Computed values

ordered Zr0.5Ti0.5Pt3 (P4/mmm, #123); DFT (r2SCAN); interband contribution to ε2 at 0.5 eV 17; interband contribution to ε2 at 0.75 eV 17; interband contribution to ε2 at 1 eV 26; interband contribution to ε2 at 1.25 eV 32; interband contribution to ε2 at 1.5 eV 29; interband contribution to ε2 at 2 eV 38
ordered Mg1.5Zn0.5Pt (Pnma, #62); DFT (r2SCAN); Pt 5d PDOS at EF (states/eV/Pt atom) 0.16; Zn 3d PDOS at EF (states/eV/Zn atom) 0.009
Li2La2Ti3O10 (I4/mmm, #139); DFT (r2SCAN); La 5d electron count per atom (filled states) 1.1; VBM-referenced center of mass of the occupied La 5d partial DOS -2.66 eV; La 4f electron count per atom (filled states) 0.2; VBM-referenced center of mass of the occupied La 4f partial DOS -1.60 eV; Ti 3d electron count per atom (filled states) 2.0; VBM-referenced center of mass of the occupied Ti 3d partial DOS -3.08 eV
Tl2Y2PaSe6 (C2/m, #12); r2SCAN+rVV10; ΔE to next VB (same spin) 1.18 eV; absolute energy difference between the majority- and minority-spin VBMs 1.10 eV